| Compound | Space group | Method | Remark | Enthalpy of formation [eV per atom] |
|---|---|---|---|---|
| NaInGeO4 | I-4 | r²SCAN+rVV10 | - | -1.78 |
| tetragonal Sn$_2$C$_3$ | I-4m2, No. 119 | optB86b-vdW | doubtful: it includes the strain energy of another functional's geometry | 1.17 |
| cubic HgInI | F-43m, No. 216 | LDA | - | -0.31 |
| monoclinic CuCoS$_2$ | P2$_1$/m, No. 11 | N12 | - | -0.29 |